| compound | space group | case | method | remark | result |
|---|---|---|---|---|---|
| zinc-blende ZnS | F$\bar{4}$3m | vacancy–aluminum complex (V$_{\mathrm{S}}$–Al$_{\mathrm{Zn}}$), lowest-energy configuration for each charge state | DD-r2SCAN | the pair may not be bound; not checked against measurements | Ω$_{rel}$ for q = +1 with E$_F$ at the valence-band maximum -6.7 Å³; relaxation volume for q = +1, E$_F$ at the CBM 3.1 Å³; (dE_f/dε_∥)_min over orientations, (001) biaxial strain, tension positive, q = +1, E$_F$ = E$_{VBM}$ 4 meV/%; max. slope of formation energy vs. (001) biaxial tensile strain across orientational variants of the defect, q = +1, E$_F$ = VBM 72 meV/%; strain sensitivity of the defect formation energy under [110] uniaxial tensile stress, signed minimum over orientations (q = +1, Fermi level at VBM) -4 meV/%; upper limit over orientations of the formation energy vs. tensile strain slope, uniaxial stress along [110], charge +1, Fermi energy at the valence band edge 72 meV/% |
| diamond-cubic Ge | Fd-3m | As on Ge's site next to S on Ge's site, in its lowest form at each charge | HSE | - | Ω$_{rel}$ for q = +1 with E$_F$ at the valence-band maximum 4.3 Å³; relaxation volume for q = +1, E$_F$ at the CBM 12.4 Å³; linear strain dependence of the formation energy under in-plane biaxial tension on (001), defect charge +1, Fermi level pinned at the valence band edge -25 meV/%; strain sensitivity of the defect formation energy under [110] uniaxial tensile stress, signed minimum over orientations (q = +1, Fermi level at VBM) -63 meV/%; upper limit over orientations of the formation energy vs. tensile strain slope, uniaxial stress along [110], charge +1, Fermi energy at the valence band edge 38 meV/% |